optB88-vdW run on orthorhombic MoRuRhPt (space group Pmmm, orthorhombic) finished: E_form = -0.18 eV/atom
MS0 run on ScIr2AgB2 (space group Cmmm) finished: N(E) within ~0.2 eV of E_F = 0.396 states/eV per atom
r²SCAN run on tetragonal Ga2S2Se (space group I41md, tetragonal) finished: volume = 25.0 Å³ per atom
PBEsol+DMFT run on ZrHfNi2Ge4 (space group P4mm) finished: largest screened d-shell local moment in the paramagnetic phase = 0.093 Bohr magnetons, max. instantaneous d moment = 0.994 Bohr magnetons, mass enhancement factor = 1.176
PBEsol+SOC run on hexagonal Fe3Ni3SbAs2 (space group P-62m, hexagonal) (remark: not the ground state; doubtful: it includes the strain energy of another functional's geometry) finished: enthalpy of mixing ΔH_mix from the P-62m end members FeNiAs and FeNiSb = 20.27 meV/atom
HSE06 run on bct Si (space group I4/mmm), +1.5% uniaxial strain along [001] (remark: doubtful) finished: computed E_g = 0.69 eV [lab value: unstrained Si (phase not stated): band gap = 1.12 eV (near room temperature)]
PBEsol run on Be2Ge2P3Sb (space group C2) finished: B_0 = 79 GPa
MACE-MPA-0 (machine-learned potential) run on rhombohedral BaAg4Sb2 (space group R-3m, rhombohedral) finished: B_0 = 46 GPa
PBEsol run on tetragonal RbMg4Sb3 (space group P4/mmm, tetragonal) finished: B_0 = 23 GPa
LDA run on tetragonal WMoRh2 (space group P4/mmm, tetragonal) finished: N(E) within ~0.2 eV of E_F = 0.473 states/eV per atom, average band velocity magnitude at E_F = 7.271 10⁵ m/s
PET-OMAD-S (machine-learned potential) run on W2IrRu (space group Cmmm) (remark: without LO-TO splitting) finished: highest optical phonon frequency at Γ = 217 cm⁻¹
HSE06 run on NbNi2Al3 (space group P4/mmm) (remark: doubtful: it includes the strain energy of another functional's geometry) finished: E_form = -0.63 eV/atom